- 2H-WSe2 in P63/mmc, Cl on Se's site next to Ta on W's site, 2H polytype, at the measured lattice, charge 0, Cs symmetry: r2SCAN average distance between the defect Cl atom and 2 neighboring W atoms 2.469 Å, total spin magnetic moment 0 μB